DFT results

[LAK on r2SCAN geometries] reduced-density amorphous InGaZnO4 (ρ = 5.53 g cm⁻³), Ga atom (bonded to 5 O; 3.24 Å from the defect) at an O vacancy (charge 0; the missing O was bonded to 3 In and 1 Ga; nearest metals In at 1.5 Å, Ga at 1.8 Å, In at 2.6 Å, In at 2.7 Å and Ga at 3.2 Å) (remark: such values missed their lab check; a learned potential made the glass; includes a lasting rearrangement of the glass): ⁷¹Ga quadrupole coupling constant (C_Q) = 13.3 MHz